DFT results

DFT-r2SCAN run on MnP-type NiSi (111) twin boundary with Cu in place of Si, 0.88 solute atoms per nm² (remark: not checked against measurements; the solute's site lies off the boundary plane) finished: segregation energy relative to the equivalent site in bulk NiSi (negative if bound), most stable site = 0.08 eV